First-principles data

NiSi2, open step along [11-2] on the (111) surface, fluorite structure, unreconstructed, terrace ending in a whole Si-Ni-Si layer, one layer high, from the vicinal (597) surface with terraces 13.3 Å wide, second lowest-energy edge termination in PBEsol at midway chemical potentials, whose least coordinated atom is Si with 5 neighbours, with 1 more Si atom per period than the crystal and its terraces would have; PBEsol (remark: such dipoles came out smaller than the few measured ones); electric dipole moment of one repeat length of step (positive for work function change ΔΦ < 0) -0.270 D
cubic Ir (Fm-3m, No. 225), surface step with line direction [1-12] on the (110) plane, vicinal model: unreconstructed (7 5 -1), single-height steps, terrace width = 6.6 Å; RPBE on rescaled PBEsol geometries (remark: rough, as it depends on the slab's thickness; such dipoles came out smaller than the few measured ones); electric dipole moment of one repeat length of step (positive for work function change ΔΦ < 0) -0.038 D
Ni (Fm-3m), step along [011] on the (100) surface, unreconstructed, one layer high, from the vicinal (5 -1 1) surface with terraces 6.1 Å wide; LDA on rescaled PBEsol geometries (remark: such dipoles came out smaller than the few measured ones); electric dipole moment of one repeat length of step (positive for work function change ΔΦ < 0) 0.069 D
cubic Pt (Fm-3m, No. 225), [11-2]-oriented open step edge on the (111) face, vicinal model: unreconstructed (465), single-height steps, terrace width = 13.8 Å; LDA on rescaled PBEsol geometries (remark: such dipoles came out smaller than the few measured ones); electric dipole moment of one repeat length of step (positive for work function change ΔΦ < 0) 0.258 D
hexagonal Co (P63/mmc, No. 194), surface step with line direction [0001] on the (10-10) plane, (3-1-20) vicinal slab, no reconstruction, step height 1 layer, terrace width 6.1 Å, short first interlayer spacing on the terrace, lowest-energy step-edge termination (PBEsol), minimum coordination number 7 at Co; r2SCAN+rVV10 on rescaled PBEsol geometries (remark: such dipoles came out smaller than the few measured ones); electric dipole moment of one repeat length of step (positive for work function change ΔΦ < 0) 0.146 D
cubic TiN (Fm-3m, No. 225), close-packed step with a square microfacet (A-step) on the Ti termination of the (111) surface, single-height step on vicinal (223) with 12.0 Å wide terraces, no reconstruction, PBEsol lowest-energy edge at midpoint chemical potentials, minimum coordination number 3 at N, 1.3 extra N atoms per repeat unit with respect to the bulk and terraces; RPBE on rescaled PBEsol geometries (remark: such dipoles came out smaller than the few measured ones); electric dipole moment of one repeat length of step (positive for work function change ΔΦ < 0) 0.333 D
cubic W (Im-3m, No. 229), step edge parallel to [01-1] (vicinal tilt toward (111)) between (211) terraces, vicinal model: unreconstructed (855), single-height steps, terrace width = 11.8 Å; PBEsol (remark: such dipoles came out smaller than the few measured ones); electric dipole moment of one repeat length of step (positive for work function change ΔΦ < 0) 0.164 D